compound; space group; case; method; remark; result
H₂ on H-covered Ru(0001) (θ_H = 1 ML, fcc hollows); -; molecular adsorption, coverage 0.99 nm⁻²; r2SCAN+rVV10; -; "Bader charge on the adsorbate (net, positive for electron loss) -0.01 e; adsorbate-induced work function change -0.01 eV"
OSiO(ads) → SiO(ads) + O(ads) on Al-terminated γ-TiAl(110); -; -; harmonic transition-state theory on r2SCAN+rVV10//rev-vdW-DF2; "the same calculation in rev-vdW-DF2 missed its lab check on barriers; the slab's lower magnetic state isn't used"; "log10(k_1/s⁻¹), forward step, T = 200 °C 9.1; log10(k_1/s⁻¹), forward step, T = 300 °C 9.7; log10(k_1/s⁻¹), forward step, T = 400 °C 10.2; log₁₀(k_−1/s⁻¹), reverse step, per site with θ = 1 for each reacting adsorbate, T = 300 °C 6.1"
dissociation of adsorbed CH₃CHO into CH₃CO* and H* on Al-terminated RuAl(100); -; -; rev-vdW-DF2; -; "length of the breaking C-H bond in the transition state 1.79 Å; imaginary frequency of the transition state (magnitude, rigid slab) 577 cm^-1; q_Bader(ads) at the TS -1.64 e; zero-point energy correction to the forward activation energy -0.14 eV"
SiH4 adsorbed on Si-terminated IrSi(011) (axes b < a < c); -; -; rev-vdW-DF2; "this method missed its lab check; some starts fell apart, so it may be short-lived"; adsorbate binding energy (negative = attractive) -0.24 eV
free-standing monolayer 1H-MoS₂ with one Nb_Mo substitutional defect and one adsorbed Li atom; -; at its final position after adsorption; r2SCAN+rVV10; -; "Bader charge of Li 0.91 e; Hirshfeld moment on Li 0.00 μ_B; total spin moment of the cell 0 μ_B; nearest-neighbour Li–S distance 2.39 Å; nearest-neighbour Li–Nb distance 3.04 Å"
amorphous In-Zn oxide (In:Zn = 1:3); -; "Zn atom (bonded to 4 O; to 5 O without the defect; 2.92 Å from the defect) at interstitial H (charge -1; as H on metal; nearest metals Zn at 1.6 Å, Zn at 1.7 Å, Zn at 2.6 Å, Zn at 2.6 Å and Zn at 2.8 Å)"; r2SCAN; "such values missed their lab check; a learned potential made the glass; usually not the lowest form at this charge; includes a lasting rearrangement of the glass; the sign means little, as η is near 1"; "⁶⁷Zn quadrupolar coupling constant C_Q -24.0 MHz; η_Q 0.92"
CH₃CH(CH₂)NC(CH₃)N* dissociation to CH₃C(N)NCH(CH₂)CH₂* + H* on the CoAl(110) surface exposing both Al and Co; -; -; harmonic transition-state theory on optB88-vdW//rev-vdW-DF2; the same calculation in rev-vdW-DF2 missed its lab check on barriers; "log10(k_1/s⁻¹), forward step, T = 200 °C 2.2; log10(k_1/s⁻¹), forward step, T = 300 °C 4.1; log10(k_1/s⁻¹), forward step, T = 400 °C 5.4; log₁₀(k_−1/s⁻¹), reverse step, per site with θ = 1 for each reacting adsorbate, T = 300 °C 3.7"
gaseous NiO(OH); -; name: hydroxooxonickel; PBE0-D3(BJ)//ωB97X-D3(BJ); the doublet is spin-contaminated, so the true gap may differ much; ΔE_elec (doublet − quartet) 0.27 eV
MoSi2; I4/mmm; free-standing 0.59 nm thick (101) film, 6 atomic layers, both faces Si-terminated and cut 0.99 Å above the next Mo layer, with 7.4 O atoms/nm² adsorbed in an ordered layer on the top face, 300 K, current along [010], by projection on atomic spheres; r2SCAN; -; fraction of the ballistic conductance carried by layer 6 from the top (Si) 4.3 %
N on O's site in amorphous In-Zn oxide (In:Zn = 5:1); -; at an O site originally bonded to Zn at 2.04 Å, In at 2.27 Å, In at 2.32 Å, In at 2.43 Å, In at 2.53 Å; HISS; "a learned potential made the glass; not checked against measurements, and a related check on crystals missed; one site in one model"; reaction energy for filling the oxygen vacancy with ½N₂ (charge state +2 → -1, Fermi level at the CBM, negative if favorable) 0.58 eV
interstitial H near the interface of Si3N4 on the polar faces of Al0.25Ga0.75N; -; 1.4 Å into the amorphous Si3N4 from interface 1, the metal face, (0001), of Al0.25Ga0.75N against Si3N4, bonded to 1 N at charge +1, bonded to 1 Si at charge -1; HSE06; "one site in one model; a metastable level; the defect moves or rebonds away from this site; the H stays a proton, with its electrons on the stack's own atoms; this method missed its lab check"; "thermodynamic charge-state transition energy (0/-1) from the valence band top of Al₀.₂₅Ga₀.₇₅N 2.22 eV; CTL (0/-1) depth below the Al₀.₂₅Ga₀.₇₅N CBM 1.50 eV; E(0/-1) − E_V, with E_V of amorphous Si₃N₄ 1.55 eV; trap depth below the conduction band of amorphous Si₃N₄, 0/-1 transition 2.90 eV"
gas-phase reaction PbI4 → PbI3 + I; -; -; a collision-limit estimate on r2SCAN-D4//PBE0-D3(BJ); not checked against measurements; "maximum possible log10 k∞ at 200 °C, k∞ in s⁻¹ 2.8; maximum possible log10 k∞ at 300 °C, k∞ in s⁻¹ 5.5; maximum possible log10 k∞ at 400 °C, k∞ in s⁻¹ 7.3"
VAl3; I4/mmm; (001) surface, D022 structure, 16.5 Å slab, relaxed in the 1×1 cell, cut between atomic planes 2.06 Å apart, with Al outermost on one side and V and Al on the other, on the side cut with Al outermost, for the outermost Al atom; r2SCAN; r2SCAN probably overstates the clean faces' magnetism; "atomic displacement along the outward surface normal from the bulk-truncated position -0.03 Å; magnitude of the lateral shift from the unrelaxed bulk position 0.00 Å; QTAIM atomic charge -0.03 e; d_min(Al-Al) 2.646 Å; atomic moment μ_at 0.04 μ_B"
wurtzite AlN with Lu on 16.7% of the cation sites; -; (0001) film at -3% biaxial strain, one quasi-random Al40Lu8N48 cell; LDA; not checked against measurements; longitudinal wave velocity along the c axis at constant electric displacement 8.52 km s⁻¹
indium phosphide (InP); -; lead substituting for indium, charge state +1, free-carrier scattering neglected, defect concentration 1 × 10²⁰ cm⁻³; PBEsol (partly with r2SCAN force constants) + T-matrix and Boltzmann transport; "the same calculation in r2SCAN missed its lab check on dopants that give free carriers; the defect's scattering is probably a little low"; LTC at room temperature with the defect modelled solely by changes in interatomic force constants 44.1 W/m-K
reaction of the F⁻ anion with VO(OH)₂–OVO(OH)₂ (model compound for V₂O₅) that cleaves the V–O linkage in water; -; explicit solvation by 3 further H2O, 1 mol dm⁻³ etchant, mechanism in which the metal first coordinates the new ligand; LC-ωPBE-D3(BJ)/SMD//B3LYP-D4; "this method missed its lab check; the change with temperature is unreliable; the metal has fewer neighbors than in many solids, so may react far more easily than its film; the metal may hold too few waters; ωB97M-V's barriers on metals are below measured ones; forms with a further bridge, which can be much lower, were left out"; log10(k_Eyring/s⁻¹) per bond at 80 °C with 1 mol/L etchant 5.2
bare amorphous InGaZnO4; -; "F atom (bonded to Ga of the surface; F-surface Ga 1.86 Å) of reacted NF3 (split into NO (with O from the slab, on O), F (on In and Zn) and 2 × F (on Ga)), coverage 0.86 per nm²"; r2SCAN on r2SCAN+rVV10 geometries; "one small patch, and a learned potential made the glass; other products may be lower"; "net Bader charge of the fluorine atom in the ground state -0.77 e; F Bader charge (core-hole state, incl. hole charge) -0.02 e; change in adsorbate Bader electron population from the ground state to the core-hole state (overestimates electron transfer) 0.25"
reaction Ta(CH3O)* + H* → Ta* + CH3OH* on N-terminated ε-TaN(10-11); -; -; harmonic transition-state theory on RPBE//rev-vdW-DF2; only an estimate, as no saddle converged; "log10 k_fwd (s⁻¹ per site, unit coverages) at 200 °C -23.9; log10 k_fwd (s⁻¹ per site, unit coverages) at 300 °C -17.6; log10 k_fwd (s⁻¹ per site, unit coverages) at 400 °C -13.2; log₁₀(k_−1/s⁻¹), reverse step, per site with θ = 1 for each reacting adsorbate, T = 300 °C 5.8"
cubic scandium oxide; Ia3̄; chromium substituting for scandium, Wyckoff 8a site, 6-fold coordinated by O, mean neighbour distance 2.12 Å; r2SCAN; -; "on-site magnetic moment of Cr in the +1 charge state, integrated over the PAW sphere 1.89 μ_B; on-site magnetic moment of Cr in the 0 charge state, integrated over the PAW sphere 2.64 μ_B; on-site magnetic moment of Cr in the -1 charge state, integrated over the PAW sphere 3.30 μ_B"
Ni_4 cluster on hydroxylated α-Al₂O₃(0001) with 15.3 bridging OH groups per nm²; -; most stable configuration found, no reaction with the surface; PBEsol; "the same calculation in r2SCAN+rVV10 missed its lab check; may include a change of the surface itself; a cluster changed between flat and heaped in this method; the flat form isn't level"; "E_b = [n E_adatom/slab − E_cluster/slab − (n − 1) E_slab]/n 1.54 eV; energy to remove one atom from the cluster as an isolated adatom 2.43 eV; formation energy per atom relative to the bulk metal 2.43 eV; average binding energy per atom of the supported cluster, free-atom reference (positive = bound) 3.03 eV; E_2 + E_2 − E_N (adsorbed clusters, N the total number of atoms) 2.51 eV"
H₃PO₄-assisted Si(OH)₃-NH₂ + H2O reaction (aqueous Si–N cleavage, silicon nitride cluster model); -; 3 added explicit waters, c(etchant) = 1 mol/L, along the associative path; PBE0-D3(BJ)/SMD//B3LYP-D4; "this method missed its lab check; in ωB97M-V/SMD it lies below a neighboring minimum, so is no barrier from that side"; free energy of the hydrogen-transfer transition state TS2 with respect to the isolated reactants at 25 °C -10.4 kJ/mol
monoclinic (P21/c) Hf0.5Zr0.5O2 with Y on 18.8% of the cation sites and compensating vacancies on 4.69% of the O sites; -; stress-free, one quasi-random Hf13Zr13Y6O61 cell; LDA; not checked against measurements; mean high-frequency relative permittivity 4.88
Pt(111) with an adatom; -; reaction PtCl2(NH3)* + NH3(g) → PtCl2(NH3)2* at the added Pt atom (originally bonded to 3 Pt), in-plane supercell area: 1.67 nm2; RPBE//r2SCAN+rVV10; "not checked against measurements; a state may be metastable; its electronic state is in doubt; r2SCAN+rVV10's magnetism here may be an artefact"; energy change on ligand uptake -0.19 eV
the reaction Ir(CH2CHCH2)2* → Ir(CH2CHCH2)(CH2CCH2)* + H* on Ir(211); -; -; rev-vdW-DF2; -; "length of the breaking C-H bond in the transition state 1.47 Å; imaginary frequency of the transition state (magnitude, rigid slab) 753 cm^-1; q_Bader(ads) at the TS -0.15 e; zero-point energy correction to the forward activation energy -0.12 eV"
tetragonal (P42/nmc) HfO2 with Ca on 3.12% of the cation sites and compensating vacancies on 1.56% of the O sites; -; clamped to the polar phase's (111) plane at -2% biaxial strain, in its own lowest orientation, one quasi-random Hf31CaO63 cell; LDA; "not checked against measurements; the tetragonal cell is distorted, and is tetragonal only on average"; mean high-frequency relative permittivity 5.00
aqueous [Cd(NH₂OH)₂(H₂O)₅]²⁺ ion; -; "pentagonal bipyramidal, singlet, ligand bound by 1 O on N and 1 amine N, protonated at O on N and amine N; ligand, in any protonation state: hydroxylamine"; B3LYP-D4/C-PCM with 12 explicit outer waters; -; "mean length of the Cd–N bonds to the ligand's amine donors 2.366 Å; mean bond length from Cd to the ligand's O on N 2.438 Å; d_avg(Cd–OH₂) 2.450 Å; number of hydrogen bonds donated to outer-sphere water molecules 12; number of H-bonds accepted by the solute from the outer waters 4"
Al(CH₃)_ad on the Al₃Sc(111) facet terminated by both Al and Sc and already bearing C adatoms at an areal density of 9.5 nm⁻²; -; periodic surface cell of 1.16 square nanometres; RPBE//rev-vdW-DF2; "the same calculation in rev-vdW-DF2 missed its lab check on clean surfaces; the surface itself rearranges; the layer rearranges into a higher form than its reference, and a lower one may exist; the layer has a lower arrangement that the search missed; may include a further rebuilding of the surface"; "E_form (ref. Al(s), CH₄(g), H₂(g)) -0.32 eV; change in adsorption energy relative to the clean surface (positive = weaker binding) -0.60 eV"
one HCl molecule on free-standing nanoporous graphene (one C6 ring removed, 6 pore-edge C atoms replaced by N); -; noncovalently adsorbed; r2SCAN+rVV10; -; "distance d_CM along the surface normal from the sheet's mid-plane to the centre of mass 2.30 Å; COM-to-defect-center distance projected onto the sheet plane 0.45 Å; angle between the line from the molecule's Cl to its H and the normal that points away from the sheet 164 degrees; Bader charge q of the molecule -0.02 e; minimum molecule–sheet distance d(H_mol–N_sheet) 2.31 Å; minimum molecule–sheet distance d(Cl_mol–N_sheet) 3.34 Å"
HfF4 adsorbed on bare β-Mo2N(001); -; coverage 0.69 per nm², intact; r2SCAN+rVV10; "this method missed its lab check; the surface is metastable, as it has a lower form"; electronic adsorption energy ΔE_ads, exothermic negative -3.05 eV
hexagonal silicon carbide (SiC); P6₃mc; Pb substituting for Si at the (0001) single Shockley-type stacking fault, (4,2) in Zhdanov notation,, 6H, Zhdanov sequence towards the Si face, q = 0; HSE06 on r2SCAN geometries; not checked against measurements; "segregation energy at the site closest to the fault plane (negative = bound) 0.053 eV; segregation energy at the lowest-energy site near the fault (negative = bound) 0.000 eV"
single SnTe sheet adopting the SnS crystal structure; -; at +4% strain along the zigzag axis with the other axis held, in a form with no polar shift, on the polar form's lattice; LDA; "not checked against measurements; the polar form is unstable"; ΔE vs. the polar structure 0.14 meV per 4-atom cell
methyl-terminated OSG (SiCOH) with Me/Si ≈ 0.67 (Si₂₇C₁₈O₄₅H₅₄ cell); -; one H2O molecule, lowest-energy interstitial site of one cell, centre 2.92 Å from the nearest pristine host atom, shortest contact with the host H···O 2.07 Å, static configuration; r2SCAN+rVV10; the glass is a bond-switching model; "guest harm. vib. freq. (highest, glass fixed) 3800 cm^-1; 2nd highest harmonic frequency from the guest-only partial Hessian 3700 cm^-1; 3rd highest harmonic eigenfrequency of the guest with the glass immobilised 1590 cm^-1; harmonic vibrational frequency of the guest's 4th highest mode with the glass atoms frozen 460 cm^-1; harmonic vibrational frequency of the guest's 5th highest mode with the glass atoms frozen 400 cm^-1; harmonic vibrational frequency of the guest's 6th highest mode with the glass atoms frozen 320 cm^-1"